First-principles data

Within HSE06, the H_i–Ti_Mg complex in rock salt MgO (charge -1, spin 1, about C3v symmetry, nucleus: O with 6 Mg at 2.00 to 2.23 Å and 1 H at 2.05 Å, 3.74 Å from the atom with the most spin) is found to have an isotropic hyperfine parameter a for ¹⁷O of 3.09 MHz, an anisotropic part b of the ¹⁷O hyperfine interaction (A∥ = a_iso + 2b) of 0.25 MHz, an eQV_zz/h at the ¹⁷O nucleus of 1.57 MHz, an asymmetry parameter η of 0.00, a local spin population from Voronoi analysis of -0.005 electrons and an atomic s spin population ρs (PAW sphere) of -0.001 electrons. A surface Ga atom (bonded to 5 O, and to O of the adsorbate; 1.8 Å below the adsorbate-free surface's top heavy atom) beside the adsorbed product of the step O-GaMe2* + H2O → O-GaMe(OH)* + CH4 (earlier: GaMe3 binds at O-H and loses Me as CH4) on OH-terminated β-Ga2O3(010) with 5.8 terminal and 5.8 bridging hydroxyls per nm² (coverage 0.73 per nm²) was studied in HSE06 ΔSCF on r2SCAN+rVV10 geometries (remark: its lab check passed, but had no case like this; the product may have lower forms), where its Ga 2p3/2 core-level shift with respect to the substrate line equals -0.20 eV. The Y_Zr–C_O complex in monoclinic ZrO2 in P21/c (charge +3, on the O site with 3 Zr at 2.05 to 2.16 Å) was studied in r²SCAN, where its Bader partial charge q on one oxygen atom lying 3.7 Å from the defect center equals -1.35 e, its Bader partial charge q on one oxygen atom lying 4.2 Å from the defect center equals -1.31 e, its Bader partial charge q on one oxygen atom lying 4.3 Å from the defect center equals -1.34 e, its Bader partial charge q on one oxygen atom lying 4.4 Å from the defect center equals -1.36 e and its Bader partial charge q on one oxygen atom lying 5.5 Å from the defect center equals -1.33 e. Within RPBE//rev-vdW-DF2, the reaction Rh(C2H4)2(acac)* → Rh(CH3C(O)CHC(CH2)O)(C2H4)2* + H* on Rh(211) precovered with 7.9 NH per nm² (1.78 nm² cell, acac: acetylacetonate) (remark: it binds differently on the clean surface) is found to have a change in transition-state energy from the clean surface, with both energies relative to the gas of 1.44 eV. Within optB88-vdW//rev-vdW-DF2, Ru(CH3C(CH)C(CH2)CH3)(CO)3 adsorbed on the Al/Ru-terminated RuAl(110) surface (remark: the same calculation in rev-vdW-DF2 missed its lab check) is found to have a formation energy w.r.t. Ru(s) + CH4(g) + H2O(g) + H2(g) of 7.66 eV. Within r2SCAN+rVV10//rev-vdW-DF2, OH(ads) → H(ads) + O(ads) on Mo3Si(110) (Si termination) with 17.7 Si nm⁻² preadsorbed (1.35 nm² cell) (remark: the same calculation in rev-vdW-DF2 missed its lab check on clean surfaces' barriers; the surface itself rearranges; the layer rearranges into a lower form than its reference; the search may have missed a lower arrangement of the layer; the barrier may be too low, as DFT didn't follow the whole path) is found to have an Ea of the reverse step, with the products adsorbed apart as the reference of 1.83 eV. A Zn atom (in C2H5OZn; bonded to O, and to 2 O of the surface) of the adsorbed product of the step O-ZnEt* + N2O → O-Zn(OEt)* + N2 (earlier: ZnEt2 binds at O-H and loses Et as C2H6) on hydroxyl-terminated wurtzite ZnO(0001) with bridging OH at a surface density of 5.6 nm⁻² (coverage 0.92 per nm²) was studied in PBEsol ΔSCF on r2SCAN+rVV10 geometries (remark: its lab check passed, but had no case like this; the slab has an unscreened polarization field; the slab's own field lowers the top's lines by roughly 0.2 eV against the substrate's; the product may have lower forms), where its Zn 2p3/2 core-level shift with respect to the substrate line equals 0.63 eV. A Zn atom (bonded to 4 O; to 5 O without the defect; 3.48 Å from the defect) at an O vacancy with one H 3.0 Å away (charge -1; as H on metal; the missing O was bonded to 1 In and 3 Zn; the metals nearest to the vacant site are Zn at 1.4 Å, Zn at 1.5 Å, In at 2.1 Å, Zn at 2.5 Å and Zn at 3.2 Å) in amorphous oxide of In and Zn in the atomic ratio 1:3 was studied in HSE06 on r2SCAN geometries (remark: such values missed their lab check; a learned potential made the glass; it may ionize in a larger cell; metals trap two of the electrons, and in HSE06 such forms are almost never as stable as charge +1), where its C_Q(⁶⁷Zn) equals 31.4 MHz. elimination of one (CH3)3CN ligand from surface-bound Mo((CH3)3CN)2(N(CH3)2)2, leaving Mo((CH3)3CN)(N(CH3)2)2* and (CH3)3CN* on Mo(321) with a 7.8 O/nm² precoverage (1.67 nm² cell) was studied in optB88-vdW//rev-vdW-DF2 (remark: the same calculation in rev-vdW-DF2 missed its lab check on clean surfaces' barriers; the clean surface's value is doubtful), where its change in transition-state energy from the clean surface, with both energies relative to the gas equals 1.95 eV. Within transition-state theory with Eckart tunneling on PBE0-D3(BJ)//ωB97X-D3(BJ), the gas-phase silylation Ni(CH2CHCH2)Cp + Si2Cl6 → Ni(SiCl3)Cp + SiCl3CH2CHCH2 (remark: not checked against measurements; needs a change of spin, so may be far slower; another path, which needs no crossing of spins, may set the rate; a far lower saddle may exist) is found to have a triplet-channel log₁₀[k∞(100 °C)/(cm³ molecule⁻¹ s⁻¹)] of -27.2, a triplet-channel log₁₀[k∞(200 °C)/(cm³ molecule⁻¹ s⁻¹)] of -24.6, a triplet-channel log₁₀[k∞(300 °C)/(cm³ molecule⁻¹ s⁻¹)] of -22.9 and a triplet-channel log₁₀[k∞(400 °C)/(cm³ molecule⁻¹ s⁻¹)] of -21.7. A Si dangling bond (backed by two Si and one Ge, a centre of the Pb family) near the interface of SiO2 layer on Si0.5Ge0.5(001) strained to match silicon in-plane (0.9 Å into the Si0.5Ge0.5 from interface 1, total charge 0, reaction: Si-H → bare Si + H in a nearby bond) was studied in r²SCAN (remark: one path at one site in one model; more than one step, with one saddle converged; the products have a lower arrangement; only H's modes are counted; the same calculation in HSE06 missed its lab check), where its zero-point vibrational energy (ZPVE) correction to the forward barrier height, with H equals -0.062 eV, its zero-point correction to the forward migration or reaction barrier for ²H equals -0.044 eV, its zero-point energy correction to the reverse barrier for hydrogen equals -0.070 eV, its ZPE(transition state) − ZPE(final state) for deuterium equals -0.049 eV, its zero-point energy contribution to ΔE of reaction, with hydrogen equals 0.008 eV and its change in reaction energy due to zero-point energy, deuterated equals 0.005 eV. Within ωB97M-V/SMD//B3LYP-D4 with 12 explicit outer waters, the aqueous-phase process [Sc(SO4)(H2O)5]⁺ + SO4²⁻ → [Sc(SO4)2(H2O)4]⁻ + H2O (ligand, in any protonation state: sulfate) (remark: this method missed its lab check; the method's mean absolute error on like measurements is 2.5 log units) is found to have a binding constant expressed as log10 K at 25 °C of 3.4 and a ΔrG° at 25 °C of -19.5 kJ/mol. the N dopant at the O site of amorphous In-Zn-O with cation ratio In:Zn = 1:2 (at an O site originally bonded to Zn at 1.94 Å, In at 2.17 Å, In at 2.17 Å, Zn at 2.32 Å) was studied in HISS (remark: a learned potential made the glass; not checked against measurements, and a related check on crystals missed; a single hole may be bound too weakly; one site in one model; includes a lasting rearrangement of the glass), where its effective two-electron correlation energy (U_eff) equals 1.23 eV. ZnEt2 adsorbed on Ge(111), with one H on each top Ge atom (coverage 0.80 per nm², intact) was studied in r2SCAN+rVV10, where its adsorbate charge state from Bader charge analysis (net charge, electron gain negative) equals -0.03 e and its VL shift upon adsorption equals 0.03 eV. A surface O atom (bonded to Si, and to Si of the adsorbate; accepting an H bond from O; 0.2 Å above the adsorbate-free surface's top heavy atom) beside the adsorbed product of the step O-H* + Si2Cl6 → O-Si(SiCl3)Cl2* + HCl (SiCl3 = trichlorosilyl) on α-quartz SiO2(0001) with 9.7 geminal silanols per nm² (coverage 0.70 per nm²) was studied in HSE06 ΔSCF on r2SCAN+rVV10 geometries (remark: its lab check passed, but had no case like this; the product may have lower forms), where its BE(O 1s) relative to E_vac of the surface prior to adsorption (single-line experimental calibration) equals 538.25 eV and its O 1s core-level shift with respect to the substrate line equals 0.26 eV. Si3≡C• adatom over a second-layer C near the polar-face nitrided SiO2/4H-SiC interface (0.5 Å into the amorphous SiO2 from interface 1, the Si face, (0001), of 4H-SiC against nitrided SiO2, total charge +1, reaction: C-H → bare C + H in a nearby bond) was studied in HSE06 + transition-state theory with a kT/h prefactor (remark: one path at one site in one model; a route with other bond changes is lower; the bonds that change differ from those named; an end point may not be fully relaxed; more than one step, with one saddle converged; this method missed its lab check), where its log10 of the ZPE-corrected forward rate constant in s⁻¹ at 125 °C equals -17.5 and its log10 of the ZPE-corrected forward rate constant in s⁻¹ at 400 °C equals -4.9. Within r2SCAN on r2SCAN+rVV10 geometries, a C atom (in C12H9Co2O6; bonded to O and Co, and to Pt of the surface; one of 4 alike) of reacted dicobalt hexacarbonyl tert-butylacetylene (split into C12H9Co2O6 (on Pt) and H (on Pt)) on bare Pt(111) surface (coverage 0.94 per nm²) (remark: other products may be lower) is found to have a ground-state Bader charge of C of 0.93 e, a final-state partial charge on C from Bader analysis, including the charge of the core hole of 0.25 e, a ΔN_Bader of the adsorbate (core-hole state minus ground state, overestimates charge transfer) of 1.05 and a difference between the highest and lowest initial-state C 1s shifts of like atoms of 0.05 eV. Within LAK on r2SCAN geometries, an O atom (bonded to 3 In; 3.85 Å from the defect) at interstitial H (charge -1; as a hydroxyl; nearest metals Ga at 2.4 Å, In at 2.6 Å, Ga at 2.8 Å, In at 3.0 Å and In at 3.1 Å) in amorphous In-Ga oxide (In:Ga = 2:1) (remark: such values missed their lab check; a learned potential made the glass; metals trap two of the electrons, and in HSE06 such forms are almost never as stable as charge +1) is found to have a ¹⁷O quadrupole coupling C_Q (eQV_zz/h) of 5.11 MHz. the gas-phase dissociation Sc(OH)(OEt)2 → Sc(OH)(OEt) + OEt was studied in CCSD(T)//ωB97X-D3(BJ) (remark: not checked against measurements; a structure keeps a stray imaginary mode), where its BDE at 0 K equals 5.06 eV. Within PBEsol ΔSCF on r2SCAN geometries, Ni on Ti's site in rutile TiO2 in P42/mnm (charge 0, atom: O with 1 Ni at 1.89 Å and 2 Ti at 1.93 to 2.00 Å, 1.9 Å from the defect) (remark: such values missed their lab check; metastable, as the same atoms form a lower defect; the ground state's spin is unsure; less sure, as charge may have moved towards the hole) is found to have a binding-energy shift of the O 1s photoemission peak from its position in the defect-free material of 0.07 eV. A surface Ti atom (bonded to 8 Si, and to S of the adsorbate; 0.1 Å below the adsorbate-free surface's top heavy atom) beside reacted SF4 (split into S (on Si and Ti), 3 × F (on Ti) and F (on Si and Ti)) on bare C54-TiSi2(001) (coverage 0.64 per nm²) was studied in r2SCAN on r2SCAN+rVV10 geometries (remark: the thin slab distorts; the surface is metastable, as it has a lower form; other products may be lower), where its ground-state Bader charge of Ti equals 1.27 e and its final-state partial charge on Ti from Bader analysis, including the charge of the core hole equals 0.87 e. Within r2SCAN with half a core hole, an O atom (of a hydroxyl; neighbours Ga at 1.96 Å (which has 5 O), In at 2.13 Å (6 O); H at 0.989 Å; 0.99 Å from the defect) at interstitial H (charge +1; as a hydroxyl; nearest metals Ga at 2.5 Å, Ga at 2.6 Å, In at 2.7 Å, Ga at 3.2 Å and Ga at 3.4 Å) in amorphous oxide of In and Ga in the atomic ratio 1:5 (1 eV broadening, energy scale calibrated to ZnO's measured peak) (remark: such values missed their lab check; a learned potential made the glass; includes a lasting rearrangement of the glass) is found to have an O K-edge absorption onset at a cross section of 0.25 Mb of 533.32 eV, a center of gravity of the O K-edge absorption from 528 to 548 eV of 540.63 eV, an O K-edge XANES peak energy (peak 1 of 2) of 537.2 eV and an O K-edge absorption peak energy (2nd of 2 peaks) of 540.9 eV. Within rev-vdW-DF2, CHCHCHCC(a) → CCHCHCC(a) + H(a) on the Ir(100) facet (remark: this method missed its lab check) is found to have an Ea from the adsorbed reactant of 1.18 eV. The P_In–Be_In complex in zinc blende InP in F-43m (charge 0, Cs symmetry, local vibrational mode: the 10th highest of 13 found about its light atoms, in a phonon gap) was studied in r²SCAN (remark: further local modes may be missing), where its kinetic energy fraction of the mode localized on the larger contributor of the 2 P neighbors at 2.24 Å from the defect Be equals 0.27, its lesser of the fractional contributions to the mode kinetic energy from the 2 P neighbours 2.24 Å away from the Be of the defect equals 0.24, its kinetic energy distribution (KED) fraction for the Be atom in the defect equals 0.12, its modal kinetic energy fraction (one P at 2.31 Å from the defect P) equals 0.09, its fraction of the mode's kinetic energy on a nearby In atom equals 0.03 and its fraction of the mode's kinetic energy on a P atom 2.27 Å from the defect's Be atom equals 0.02.